{"compound": "hexagonal FrYTe2", "space_group": "P63/mmc", "method": "hybrid DFT (HSE06)", "average electron effective mass [m0]": 0.46}
{"compound": "CsBeBr2Cl", "space_group": "Cmc21", "method": "PBEsol+D3(BJ)", "average electron effective mass [m0]": 0.37}
{"compound": "monoclinic Al2AsPSe8", "space_group": "C2", "method": "DFT (LDA)", "remark": "doubtful: the gap is so narrow that the bands may be inverted", "average electron effective mass [m0]": 0.41}
{"compound": "monoclinic NaAgGa2S2Te2", "space_group": "C2", "method": "DFT (PBEsol)", "average electron effective mass [m0]": 0.14}
{"compound": "rhombohedral HfNF", "space_group": "R-3m", "method": "BLYP", "average electron effective mass [m0]": 1.02}
{"compound": "orthorhombic CaMg2S3", "space_group": "Immm", "method": "MS-B86bl", "remark": "doubtful", "average electron effective mass [m0]": 0.47}
{"compound": "TiSiO4", "space_group": "C2221", "method": "TASK", "remark": "doubtful", "average electron effective mass [m0]": 4.14}
{"compound": "orthorhombic Ba2TaNO3", "space_group": "Cmcm", "method": "DFT (PBEsol)", "remark": "doubtful", "average electron effective mass [m0]": 0.28}
{"compound": "ZrSn2C3", "space_group": "Imm2", "method": "TASK", "average electron effective mass [m0]": 0.33}
{"compound": "rhombohedral Pb3ZnS3Te", "space_group": "R3m", "method": "HISS", "average electron effective mass [m0]": 0.47}
{"compound": "monoclinic CdHgZn2Te3Se", "space_group": "Cm", "method": "DFT (r2SCAN)", "average electron effective mass [m0]": 0.07}
{"compound": "trigonal GaBP2", "space_group": "P3m1", "method": "DFT (r2SCAN)", "average electron effective mass [m0]": 0.39}
{"compound": "orthorhombic K2Li2TiTe4", "space_group": "C222", "method": "rev-vdW-DF2", "remark": "doubtful", "average electron effective mass [m0]": 1.32}
{"compound": "RbLi2F3", "space_group": "Immm", "method": "mBEEF", "average electron effective mass [m0]": 0.61}
{"compound": "ZnCd2Al2Se6", "space_group": "P1", "method": "v2-sregTM", "average electron effective mass [m0]": 0.18}
{"compound": "rhombohedral AuCoS2", "space_group": "R-3m", "method": "hybrid DFT (HSE06)", "average electron effective mass [m0]": 0.53}
{"compound": "tetragonal CsKRb2Li4Te4", "space_group": "I4mm", "method": "DFT (r2SCAN)", "average electron effective mass [m0]": 0.27}
{"compound": "monoclinic Sb4O2S2TeSe", "space_group": "Cm", "method": "r2SCAN+D3(BJ)-ATM", "average electron effective mass [m0]": 0.29}
{"compound": "monoclinic Pb2HfGeN4", "space_group": "Cm", "method": "DFT (r2SCAN)", "average electron effective mass [m0]": 0.53}
{"compound": "orthorhombic BaMgN12", "space_group": "F222", "method": "HISS", "average electron effective mass [m0]": 0.70}
{"compound": "Cs2LaBiS4", "space_group": "P2/m", "method": "hybrid DFT (HSE06)", "average electron effective mass [m0]": 0.38}
{"compound": "tetragonal Na2CdCl2Br2", "space_group": "I4/mmm", "method": "hybrid DFT (HSE06)", "average electron effective mass [m0]": 0.40}
{"compound": "La2Br4ICl", "space_group": "Amm2", "method": "DFT (PBEsol)", "average electron effective mass [m0]": 1.55}
{"compound": "monoclinic SrCaI3Br", "space_group": "C2/m", "method": "r2SCAN+D3(BJ)", "remark": "doubtful", "average electron effective mass [m0]": 0.75}